First-principles data

Calculations on the reaction O-H* + HfCp(OMe)3 → O-Hf(C5H5)(OMe)2* + MeOH (HfCp(OMe)3 = (cyclopentadienyl)trimethoxohafnium) at a full inhibitor layer of butanethiol (bound by BuSH + OH* → C4H9S* + H2O; 3.3 per nm²) on amorphous HfO2 film surface with an areal OH density of 6.7/nm² (1.19 nm² cell, gas at 10 Pa) with transition-state theory on optB88-vdW//r2SCAN+rVV10 (remark: not checked against measurements; a surface atom is drawn up, over an unknown barrier; an unconfirmed saddle; one patch of a glass that a learned potential made; with estimated vibrations) yield a log10 of the forward rate constant from the adsorbed state (s⁻¹) at 250 °C of -1.6.
With transition-state theory on HSE06-D3(BJ)//r2SCAN+rVV10, we obtain for the reaction O-[C3H9Si]* + GaCl3 → O-GaCl2* + [C3H9Si]Cl at a full inhibitor layer of (dimethylamino)trimethylsilane (bound by SiMe3(NMe2) + H* → SiC3H9* + C2H7N; 2.8 per nm²) on amorphous SiO2 film surface with an areal OH density of 4.1/nm² (1.45 nm² cell, gas at 10 Pa) (remark: not checked against measurements; one patch of a glass that a learned potential made; the slab has a lower form; with estimated vibrations) a log10 of the forward rate constant from the adsorbed state (s⁻¹) at 250 °C of -3.6.